Simulation summary

- (001)Si/Si3N4 structure, Si atom (bonded to 4 Si at 2.36 to 2.51 Å; 4.2 Å from the defect's centre; 8.1 Å into the Si from the other interface) at interstitial H (charge -1; 8.1 Å into the Si from the interface) in a stack: r²SCAN ΔSCF on HSE06 geometries (remark: atoms' shifts narrowly missed their lab check; one small model of the interface; the frozen core made Si's shifts 12% too large in test molecules) core-level Si 2p binding-energy shift (relative to the mean line inside the Si without the defect) -0.72 eV
- m-HfO2(001) on a-SiO2, Si atom (bonded to 1 F at 1.67 Å and 2 O at 1.70 to 1.86 Å; bonded to the added F; 1.8 Å into the amorphous SiO2 from the interface) at an O vacancy with added 2 F (charge -2; 0.2 Å into the amorphous SiO2 from the interface) in a stack: HSE06 ΔSCF (remark: atoms' shifts narrowly missed their lab check; one small model of the interface; atoms move off their sites; the frozen core made Si's shifts 12% too large in test molecules) core-level Si 2p binding-energy shift (relative to the same atom without the defect) -3.11 eV
- SiO2/4H-SiC stack with (0001) and (000-1) interfaces, Si atom (bonded to 3 O at 1.58 to 1.59 Å and 1 F at 1.69 Å; bonded to the added F; 2.6 Å into the amorphous SiO2 from the interface at the Si face (0001) of 4H-SiC) at an O vacancy with added F (charge +1; 0.9 Å into the amorphous SiO2 from the interface at the Si face (0001) of 4H-SiC) in a stack: r²SCAN ΔSCF on HSE06 geometries (remark: atoms' shifts narrowly missed their lab check; one small model of the interface; the frozen core made Si's shifts 12% too large in test molecules) core-level Si 2p binding-energy shift (relative to the same atom without the defect) 1.80 eV
- SiO2 on the polar faces of GaN, Si atom (bonded to 4 O at 1.58 to 1.69 Å; 2.3 Å from the defect's centre; 2.4 Å into the amorphous SiO2 from the interface at the N face (000-1) of GaN) at interstitial H (charge +1; 3.4 Å into the amorphous SiO2 from the interface at the N face (000-1) of GaN) in a stack: r²SCAN ΔSCF on HSE06 geometries (remark: atoms' shifts narrowly missed their lab check; one small model of the interface; the frozen core made Si's shifts 12% too large in test molecules) core-level Si 2p binding-energy shift (relative to the mean line inside the amorphous SiO2 without the defect) 0.70 eV